DFT results

1. 4H-SiC [P6<sub>3</sub>mc, no. 186], substitutional Tc on the Si site (Tc<sub>Si</sub>), Si_k site, net magnetic moment 2 μB when the charge is +1 and 1 μB when it is 0: DD-r2SCAN (remark: such values missed their lab check) classical (Franck-Condon) emission energy for radiative electron capture at charge +1 1.40 eV, vertical absorption energy for exciting an electron from the defect at charge 0 to the conduction band 1.91 eV, E<sub>em</sub> for hole capture at q = 0 (vertical, if radiative) 1.59 eV, vertical valence-band-to-defect transition energy, initial charge +1 2.10 eV
2. Si, Ge-vacancy complex (Vac<sub>Si</sub>–Ge<sub>Si</sub>), net magnetization 0 μB (q = 0), 1 μB (q = -1), metastable geometry for q = -1: HSE (remark: the spin is unsure; such energies were too low in their lab check) classical (Franck-Condon) emission energy for radiative electron capture at charge 0 0.19 eV, vertical absorption energy for exciting an electron from the defect at charge -1 to the conduction band 0.58 eV, E<sub>em</sub> for hole capture at q = -1 (vertical, if radiative) 0.56 eV, vertical valence-band-to-defect transition energy, initial charge 0 0.95 eV
3. monoclinic HfO<sub>2</sub> [P2<sub>1</sub>/c, no. 14], O vacancy defect next to substitutional F on the O site (Vac<sub>O</sub>–F<sub>O</sub>), first O site 3-coordinate by Hf, mean 2.08 Å, second O site 3-coordinate by Hf, mean 2.08 Å, spin-only moments 0 μB (charge +3) and 1 μB (charge +2): HSE (remark: the pair isn't bound at some charges; the host also self-traps holes; such energies were too low in their lab check) E<sub>em</sub> for hole capture at q = +2 (vertical, if radiative) 2.19 eV, vertical valence-band-to-defect transition energy, initial charge +3 4.80 eV
4. α-Al<sub>2</sub>O<sub>3</sub>, substitutional Pd on the Al site (Pd<sub>Al</sub>), spin state with total moment 2 μB for defect charge -1 and 1 μB for defect charge -2: DD-r2SCAN (remark: such values missed their lab check) classical (Franck-Condon) emission energy for radiative electron capture at charge -1 1.69 eV, vertical absorption energy for exciting an electron from the defect at charge -2 to the conduction band 4.88 eV, E<sub>em</sub> for hole capture at q = -2 (vertical, if radiative) 5.26 eV, vertical valence-band-to-defect transition energy, initial charge -1 8.46 eV
5. GaN, Ga vacancy defect next to substitutional F on the N site (Vac<sub>Ga</sub>–F<sub>N</sub>), spin state with total moment 2 μB for defect charge +1 and 1 μB for defect charge 0: HISS (remark: the spin is unsure; such values missed their lab check) classical (Franck-Condon) emission energy for radiative electron capture at charge +1 1.76 eV, vertical absorption energy for exciting an electron from the defect at charge 0 to the conduction band 3.22 eV, E<sub>em</sub> for hole capture at q = 0 (vertical, if radiative) 0.84 eV, vertical valence-band-to-defect transition energy, initial charge +1 2.30 eV
6. β-Ga2O3 [C2/m], Te on O's site, on the O site with 3 Ga neighbours at a mean 1.91 Å, net spin 0 μB at charge +4 and 1 μB at charge +3: HISS (remark: the same atoms are lower as another defect; a lower electronic state was found; one charge is never the lowest (negative U); an unsure charge correction; the host also self-traps holes; such values missed their lab check) E<sub>em</sub> for hole capture at q = +3 (vertical, if radiative) 0.44 eV
7. beta-Si<sub>3</sub>N<sub>4</sub>, substitutional S on the N site (S<sub>N</sub>), 3-coordinate N site, mean N–Si bond length 1.74 Å, spin-only moments 0 μB (charge -1) and 1 μB (charge -2), charge -1 in a higher-lying local minimum: DD-r2SCAN (remark: it has rearranged away from the named sites; one charge is never the lowest (negative U); such values missed their lab check) classical (Franck-Condon) emission energy for radiative electron capture at charge -1 0.69 eV, vertical absorption energy for exciting an electron from the defect at charge -2 to the conduction band 3.25 eV, E<sub>em</sub> for hole capture at q = -2 (vertical, if radiative) 3.70 eV, vertical valence-band-to-defect transition energy, initial charge -1 6.26 eV
8. diamond-cubic Ge [Fd-3m], Cu on Ge's site, net spin 2 μB at charge -1 and 1 μB at charge -2: HISS (remark: the spin is unsure; such values missed their lab check) classical (Franck-Condon) emission energy for radiative electron capture at charge -1 0.49 eV, vertical absorption energy for exciting an electron from the defect at charge -2 to the conduction band 0.67 eV, E<sub>em</sub> for hole capture at q = -2 (vertical, if radiative) 0.39 eV, vertical valence-band-to-defect transition energy, initial charge -1 0.57 eV